- (10-14) MgHfTaN3 surface (space group R3m): DFT-r2SCAN surface energy γ 1.7 J/m^2
- Gd5Rh11 (space group P3m1): DFT-r2SCAN heat of formation -0.7 eV/atom
- Pt6Al3Ge2Si (space group P2_1): DFT-r2SCAN bulk modulus B 170 GPa
- titanite-type CaSi2O5: r2SCAN+rVV10 G-modulus 68 GPa, tensile modulus 183 GPa